First-principles data

## InGaZnO4 quenched into the amorphous state at 270 K ps⁻¹, Zn atom (bonded to 4 O at 1.89 to 2.22 Å), quenched, defect-free, sample ID 5
r2SCAN meta-GGA results
remark: such values missed their lab check; a learned potential made the glass
C_Q(⁶⁷Zn): 42.6 MHz
asymmetry parameter of the nuclear quadrupole interaction: 0.48